compound	symmetry	case	theory	remark	result
4H-SiC	P63mc	B on C's site next to a vacancy of Si, on the hexagonal site of Si and the quasi-cubic site of C, net spin 1 μB at charge 0 and 2 μB at charge -1, in a metastable form at charge 0	r²SCAN	the same atoms are lower as another defect; may be a broken-symmetry spin state; such values missed their lab check	emission width at 0 K (electron capture at charge 0) 0.31 eV; emission width at 0 K (hole capture at charge -1) 0.30 eV
β-Ga2O3	C2/m	Ti on Ga's site next to a vacancy of O, on the Ga site with 6 O neighbours at a mean 2.00 Å and the O site with 3 Ga neighbours at a mean 1.87 Å, net spin 1 μB at charge +2 and 0 μB at charge +1, in a metastable form at charge +2	HSE	one charge is never the lowest (negative U); the pair isn't bound at some charges; such values missed their lab check	emission width at 0 K (electron capture at charge +2) 0.53 eV
monoclinic HfO2	P21/c	La on Hf's site next to interstitial Cu, net spin 1 μB at charge +1 and 0 μB at charge 0	HISS	one vibration describes it poorly; the host also self-traps holes; such values missed their lab check	emission width at 0 K (hole capture at charge 0) 0.48 eV
diamond-cubic Ge	Fd3̄m	Pd_Ge, net spin 0 μB at charge 0 and 1 μB at charge -1	DD-r²SCAN	the spin is unsure; such values missed their lab check	emission width at 0 K (electron capture at charge 0) 0.04 eV; emission width at 0 K (hole capture at charge -1) 0.06 eV
alpha-Al₂O₃	R3̄c	Hg_Al, net spin 0 μB at charge -1 and 1 μB at charge -2	DD-r²SCAN	such values missed their lab check	emission width at 0 K (hole capture at charge -2) 0.70 eV
wurtzite AlN	P6₃mc	Os_Al, net spin 0 μB at charge +1 and 1 μB at charge 0	r²SCAN	such values missed their lab check	emission width at 0 K (electron capture at charge +1) 0.50 eV; emission width at 0 K (hole capture at charge 0) 0.51 eV
ordered Hf₀.₅Zr₀.₅O₂	Pc	V_O-Sc_Hf complex, on the O site with 2 Hf + 2 Zr neighbours at a mean 2.19 Å, net spin 1 μB at charge 0 and 0 μB at charge -1, in a metastable form at charge 0	HSE	such values missed their lab check	emission width at 0 K (electron capture at charge 0) 0.47 eV
C	Fd3̄m	Pd_C, net spin 0 μB at charge +2 and 1 μB at charge +1	HISS	such values missed their lab check	emission width at 0 K (electron capture at charge +2) 0.25 eV; emission width at 0 K (hole capture at charge +1) 0.23 eV